DFT results

1. LuCu2Si2 (space group I4/mmm), (100) surface, 7.7 Å film: HSE06 vacuum work function 4.30 eV
2. UNi2 (space group P63/mmc), (10-10) surface, 4.2 Å film: PBEsol vacuum work function 3.67 eV
3. Ti2ZnAl3 (space group Cmmm), (100) surface, 7.7 Å film: r²SCAN vacuum work function 4.20 eV
4. NbPt2, (110) thin film, about 10 Å thick, with Ti for the outermost Nb: r²SCAN vacuum work function 4.72 eV
5. SrCu2AsSb (100) surface (space group P4/nmm), 8.8 Å film: LDA vacuum work function 4.30 eV
6. MgScZnIn (space group F-43m), (110) surface, 12.0 Å film: LDA vacuum work function 3.94 eV
7. ordered CoGa0.8Al0.2 (110) surface (space group P4/mmm), 8.0 Å film: PBEsol vacuum work function 4.96 eV
8. Hf2PdNi3Al2 (11-20) surface (space group P3m1), 10.2 Å film: LDA vacuum work function 4.64 eV
9. Hf3S2SeTe3, neutral Se vacancy (VSe) in a sheet, 36-atom cell: r²SCAN+D3(BJ) (remark: doubtful) vacuum work function 4.39 eV
10. V11Co (space group Immm), (001) surface, 18.4 Å film: HSE06 vacuum work function 4.91 eV
11. WMoIrAg, (001) thin film, about 10 Å thick (on the ordered crystal's own axes), with Ta for the outermost Mo: r²SCAN vacuum work function 3.82 eV
12. Ti4Nb2Mo (001) surface (space group P-1), 18.1 Å film: PBEsol vacuum work function 4.00 eV
13. UTcC2 (space group Pnma), (001) surface, 5.5 Å film: HSEsol vacuum work function 5.01 eV
14. La3RhAg2In3 (10-10) surface (space group P-62m), 19.5 Å film: r²SCAN vacuum work function 2.68 eV
15. MoCr (110) surface (space group Fd-3m), 8.5 Å film: PBEsol vacuum work function 4.76 eV
16. Ti2NiAu (110) surface (space group P4mm), 6.7 Å film: HISS vacuum work function 4.38 eV
17. Ni4ZnO5, (001) thin film, about 7 Å thick ({110} on the underlying cubic axes), with Mn for the outermost Ni: PBEsol vacuum work function 3.84 eV
18. LaPtAuGa2 (space group P4/nmm), (110) surface, 8.7 Å film: HSE06 vacuum work function 3.87 eV
19. Ta6Nb, (100) thin film, about 10 Å thick ({210} on the underlying cubic axes), with Hf for the outermost Ta: r²SCAN+D3(BJ)-ATM vacuum work function 3.69 eV
20. Hf2Mn3Fe, (10-10) thin film, about 12 Å thick (on the ordered crystal's own axes): PBEsol vacuum work function 3.89 eV
21. Ni3InBi (11-20) surface (space group P-6m2), 4.3 Å film: r²SCAN vacuum work function 4.16 eV
22. ScTaRuFe (110) surface (space group F-43m), 8.7 Å film: PBEsol vacuum work function 4.34 eV
23. La4GeP2 (space group Cmcm), (110) surface, 8.1 Å film: HSEsol vacuum work function 2.36 eV
24. ReB2-type RuB2 (space group P63/mmc), (11-20) surface, 8.7 Å film: LDA vacuum work function 5.47 eV
25. LiCrSe2, (11-20) thin film, about 7 Å thick ({110} on the underlying cubic axes), with K for the outermost Li: EV93 vacuum work function 2.72 eV
26. TiV2Ir (110) surface (space group Ama2), 3.9 Å film: r²SCAN vacuum work function 3.79 eV
27. Ta5W4Ru, (110) thin film, about 9 Å thick: PBEsol vacuum work function 4.80 eV
28. BaAg2Ge2, (100) thin film, about 9 Å thick: r²SCAN vacuum work function 3.65 eV
29. Ir3Rh (100) surface (space group I4/mmm), 5.7 Å film: PBEsol vacuum work function 5.42 eV
30. K4ZnSb2 (10-10) surface (space group R-3m), 6.9 Å film: r²SCAN+D3(BJ) vacuum work function 2.86 eV
31. Mg2MnPd3 (space group P-3m1), (10-10) surface, 11.4 Å film: HSE06 (remark: not the ground state) vacuum work function 3.88 eV
32. YbNi4P2 (space group P42/mnm), (001) surface, 7.1 Å film: PBEsol vacuum work function 4.28 eV